- tetragonal ZrCo₄Ge₆(001) slab in I4̄2m, 12.8 Å thick layer: HSE06 (remark: doubtful: it includes the strain energy of another functional's geometry) surface energy 1.42 J/m²
- trigonal Pb₅CdS₆(101̄0) slab in P3̄m1, 10.7 Å thick layer: HSE06 surface energy 0.36 J/m²
- orthorhombic Nb₅Bi(100) slab in Cmmm, 9.2 Å thick layer: r2SCAN+SOC (remark: doubtful: it includes the strain energy of another functional's geometry) surface energy 1.79 J/m²
- trigonal LiLuSTe(112̄0) slab in P3m1, 8.2 Å thick layer: r2SCAN+D3(BJ)+SOC surface energy 0.72 J/m²
- UPt in R-3m, (11-20) surface, 7.1 Å film: PBEsol+SOC surface energy 1.89 J/m²
- rhombohedral CoNi₃Cu₃(112̄0) slab in R3m, 3.7 Å thick layer: SevenNet-0 (machine-learned potential) surface energy 1.91 J/m²
- tetragonal CoCu₈(100) slab in I4/mmm, 11.3 Å thick layer: PET-OMat-S (machine-learned potential) surface energy 1.72 J/m²
- RaCa2As2 in P-3m1, (11-20) surface, 4.9 Å film: PET-MAD-S 1.6+D3(BJ) (machine-learned potential) surface energy 0.76 J/m²